formula  space group  system  method  remark  substitution energy E_sub [eV]
chromium metal (Cr)  Pm-3n  Zr substitutional (12-fold site), 1 of 32 replaced  PBEsol  -  2.3
SrRuRhP2  I-4m2  Hf atom occupying a Sr lattice site, 1 of 5 replaced  HSE06  doubtful: it includes the strain energy of another functional's geometry  3.0
Cu2GeSSe2  Cm  Sb atom occupying a Ge lattice site, 1 of 5 replaced  SG4  doubtful: it includes the strain energy of another functional's geometry  0.4
Mg2RhNiSb2  C2/c  Bi substituting for Sb, 1 in 8  optB86b-vdW  doubtful: it includes the strain energy of another functional's geometry  0.6
Pt3SSe3Te2  Cm  Sb atom occupying a Te lattice site (site 2 of 2), 1 of 12 replaced  SevenNet-0 (machine-learned potential)  doubtful: it includes the strain energy of another functional's geometry  0.1
ferroelectric LN  -  Se atom occupying a Li lattice site, 1 of 8 replaced  r2SCAN  -  7.7
TiTaPtAl3  Amm2  Au atom occupying a Pt lattice site, 1 of 6 replaced  PBEsol  -  0.8
LaPd2SbP  Cmme  Cu substituting for Pd (5-fold site), 1 in 12  r2SCAN  -  0.9
MgSc2Ru4Al  P4/mmm  Sn substituting for Al, 1 in 4  r2SCAN+SOC  doubtful: it includes the strain energy of another functional's geometry  0.5
ordered LaIn0.2Al0.8  P4/mmm  Zn atom occupying an Al lattice site (site 2 of 2), 1 of 16 replaced  MACE-MPA-0 (machine-learned potential)  -  0.0
Ruddlesden-Popper Ba2ZrO4  -  Ag atom occupying a Zr lattice site, 1 of 5 replaced  HSE06  doubtful: it includes the strain energy of another functional's geometry  12.8
WC-type niobium mononitride  -  Li atom occupying a Nb lattice site, 1 of 18 replaced  MACE-MPA-0 (machine-learned potential)  -  1.2
Ba2LaTaO6  R-3  S substituting for O, 1 in 18  r2SCAN+D3(BJ)-ATM  -  2.7
cinnabar-type mercuric selenide  -  Pb atom occupying a Hg lattice site, 1 of 12 replaced  r2SCAN  doubtful: it includes the strain energy of another functional's geometry  -0.4
K2PtTe2  C2/m  P atom occupying a Te lattice site, 1 of 14 replaced  r2SCAN  -  1.2
Fe5Si3  P63/mcm  Mo atom occupying a Fe lattice site (15-fold site), 1 of 20 replaced  LDA  doubtful: it includes the strain energy of another functional's geometry  1.0
ZnIr2Te4  I41/amd  In substituting for Zn, 1 in 4  PET-OMat-S+D3(BJ) (machine-learned potential)  -  0.4
CuAlSeTe  I212121  Bi atom occupying a Se lattice site, 1 of 8 replaced  PBEsol+D3  doubtful: it includes the strain energy of another functional's geometry  2.2
2H-elemental silver  -  Fe substitutional, 1 of 36 replaced  HSE06  doubtful: it includes the strain energy of another functional's geometry  0.7
PdAl  P213  As substituting for Pd, 1 in 16  PBEsol  doubtful  2.6
tantalum(V) oxide (Ta2O5)  Cmmm  Pd atom occupying a Ta lattice site, 1 of 8 replaced  HSE06  -  12.2
YRh2Ga2  Cmme  Sn atom occupying a Ga lattice site (4-fold site), 1 of 12 replaced  MS0  doubtful: it includes the strain energy of another functional's geometry  0.3
Pd3CuSe6  R3  Ni atom occupying a Pd lattice site (site 1 of 3), 1 of 12 replaced  PBEsol  -  0.0
ScPt2Sn  P63/mmc  Ga atom occupying a Sn lattice site, 1 of 8 replaced  PBEsol  -  -0.2
FrPbF3  R3c  Sn atom occupying a Pb lattice site, 1 of 6 replaced  PBEsol  -  0.2
TiGa6  P63/mmc  Mg atom occupying a Ti lattice site, 1 of 6 replaced  MACE-MPA-0 (machine-learned potential)  -  2.5
K2P2O5F2  C2/c  Na atom occupying a K lattice site, 1 of 8 replaced  PET-MAD-S 1.6+D3(BJ) (machine-learned potential)  -  0.4
Sn2SiGe3  Pmm2  P atom occupying a Ge lattice site (next to 2 Ge and 2 Si), 1 of 12 replaced  r2SCAN+SOC  doubtful: it includes the strain energy of another functional's geometry  0.5
Ni2PO5  Fddd  S substituting for P, 1 in 4  vdW-DF-cx  doubtful: it includes the strain energy of another functional's geometry  3.5
disodium tetraselenide (NaSe2)  I-42d  Te atom occupying a Se lattice site (4-fold site), 1 of 32 replaced  r2SCAN+D3(BJ)  -  0.3
W2Mo2S7Te  Pm  Bi substituting for Mo (next to 5 S and 1 Te), 1 in 4  rVV10  -  5.5
zinc-blende ZnPo  -  Au atom occupying a Zn lattice site, 1 of 16 replaced  TM  doubtful: it includes the strain energy of another functional's geometry  1.1